DFT results

Within r²SCAN, neutral Zn_Sc in ScZn2Ge (P4/mmm, no. 123) (32-atom cell) is found to have a density of states within about 0.4 eV of the Fermi level of 0.307 states/eV per atom.